DFT results

SiGe (Cm)
functional: Tersoff (force field)
B0: 86 GPa

4H-Ag
functional: GFN1-xTB (tight binding)
B0: 112 GPa
experimental value: Ag (fcc, Fm-3m): bulk modulus = 100 GPa